DFT results

SrPd2In intermetallic [Pmmn]
functional: r2SCAN meta-GGA
volume per atom: 24 Å^3/atom

zirconium bromide ZrBr3 [P6_3/mcm]
functional: r²SCAN+rVV10
∂Eg/∂p: -73.7 meV/GPa
theoretical band gap volume deformation potential: 1.04 eV
theoretical derivative of the smallest direct gap with respect to ln V: 0.31 eV
logarithmic volume derivative of the magnetic moment: 0.45
bulk modulus (K): 14.2 GPa